Calculated properties

Within DFT-PBEsol, Ti₃Fe₅ [Im3̄m, no. 229] (-3% (001) biaxial strain, out-of-plane dimension fixed) is found to have a magnetic moment of 0.5 μB per atom.